First-principles data

Crystal	Symmetry	Case	Method	Remark	Result
Ba3ZnSb2O9	P63/mmc	-	r²SCAN	-	ρ_calc 6.65 g cm⁻³; formation energy with respect to competing phases -32 meV per atom; cohesive energy 4.87 eV atom⁻¹
orthorhombic TlSr₂₃Zr₄O₃₂	Cmmm	-	r2SCAN0	-	calculated bandgap energy 1.67 eV
monoclinic YAl₃N₄	Cm	Cr on the Al site (Cr_Al)	r2SCAN, against HSE06's band edges	-	donor level below the CBM 1.59 eV; energy of the defect's acceptor level (E_VBM = 0) 3.19 eV; deepest defect transition level, from the nearer of the VBM and CBM 1.59 eV
β1-NiZn	P4/mmm	(101) surface, no spin	r²SCAN	-	work function 4.85 eV
tetragonal CuAl₃P₂Se₂	P-4m2	-	r2SCAN+rVV10	-	shear modulus 39 GPa; E-modulus 101 GPa
rhombohedral In₆ReO₁₂	R-3	-	r²SCAN	the magnetic order is undecided	largest site-resolved magnetic moment 0.44 μB; magnetization 0.05 T; ferromagnetic stabilization energy relative to the lowest competing magnetic order -1 meV per magnetic atom
Zr5C4O	R-3m	-	r²SCAN	-	calculated bandgap energy 0.00 eV
monoclinic Zn₄(P₂S₆)₃	C2/m	-	HSE06+D3	-	calculated bandgap energy 2.77 eV
HfTaB2	Amm2	-	r2SCAN+rVV10	-	mean atomic volume 11.9 Å³/atom
rhombohedral Zr₅CN₄	R-3m	-	GGA-PBEsol	-	calculated bandgap energy 0.00 eV
GaGeSbO6	P42nm	-	the study of doping limits (r2SCAN, against HSE06's band edges)	-	E_pin(p-type) − E_VBM 1.93 eV; upper limit of the Fermi level under n-type doping, measured down from the CBM 0.14 eV
MgZn31O16S16	C2	-	r2SCANh	-	calculated bandgap energy 2.49 eV
tetragonal LiCu₃	I4/mmm	(001) face	r²SCAN	-	E_surf 1.36 J/m2
Sc5O6	C2/m	(131) surface	r²SCAN	-	r2SCAN-calculated energy of nondissociative adsorption of H₂ -0.10 eV
tetragonal Ti₅Si₂Sb	I4/mcm	(001) face	r²SCAN	-	E_surf 1.65 J/m2
cubic Sr₂₄MnHf₃O₃₂	Pm-3m	-	r²SCAN	-	ΔHf -3.08 eV atom⁻¹
rhombohedral Al₂₈C₂₁P	R3	no spin	r²SCAN	-	ρ_calc 3.02 g cm⁻³; cohesive energy 5.34 eV atom⁻¹; N(EF) 0.175 per eV per atom
trigonal Cs₂RbAs₂Cl₉	P-3m1	-	HSE06	-	calculated minimum direct band gap 3.16 eV
monoclinic CaSb₂ (calcium diantimonide)	P2₁/m	-	r2SCAN+rVV10	-	net spin moment 0.00 Bohr magnetons per atom
tetragonal YZrMn₄Ge₄	P4/mmm	-	r²SCAN	-	ρ_calc 6.64 g cm⁻³; formation energy with respect to competing phases 56 meV per atom; cohesive energy 4.31 eV atom⁻¹; N(EF) 0.49 per eV per atom
tetragonal TiNi₄As₂	P4₂/mnm	-	r²SCAN	-	ΔHf -0.43 eV atom⁻¹
Mg16Ga7AlP8N32	Cm	-	r2SCANh	-	mean atomic volume 10.9 Å³/atom
hexagonal Nb₂Mo₃Ga₃	P6₃/mcm	(10-11) face	r²SCAN	-	E_surf 1.70 J/m2
hexagonal Zr₅Sb₃S	P6₃/mcm	(10-11) face	r2SCAN+rVV10	-	E_surf 1.37 J/m2
cubic ErPd₃S₄	Pm-3n	(111) face	RPBE	perhaps lowered by a distortion	E_surf 0.49 J/m2
hexagonal Ti₃InC₂	P6₃/mmc	Ni in dilute solid solution	r²SCAN	-	dissolution energy of nickel 0.60 eV; dissolution energy of nickel at saturation 1.11 eV; Ni impurity relaxation volume Ω_rel -7.4 Å³
rhombohedral Ti₄SnSe₈	R-3m	-	r2SCAN+rVV10	-	ρ_calc 5.04 g cm⁻³; formation energy with respect to competing phases 42 meV per atom; cohesive energy 4.61 eV atom⁻¹; N(EF) 0.50 per eV per atom
monoclinic SrAlSiN₃	P2₁	(001) face	r²SCAN	-	E_surf 1.45 J/m2
rhombohedral Ca₅Al₉	R-3m	-	r²SCAN	-	ρ_calc 2.34 g cm⁻³; formation energy with respect to competing phases 11 meV per atom; cohesive energy 3.39 eV atom⁻¹; N(EF) 0.45 per eV per atom
monoclinic Sc₂Mn₃Ir	C2/m	-	r²SCAN	-	net spin moment 0.38 Bohr magnetons per atom
triclinic Mg₃CrV₁₆O₃₆	P1	-	r2SCAN+U	the magnetic order is undecided	net spin moment 0.00 Bohr magnetons per atom
tetragonal Fe₂As (diiron arsenide)	P4/nmm	Cu in dilute solid solution	r²SCAN	-	dissolution energy of copper 0.01 eV; dissolution energy of copper at saturation 0.01 eV; Cu impurity relaxation volume Ω_rel 0.3 Å³; solution enthalpy difference (at saturation minus from the element) 0.00 eV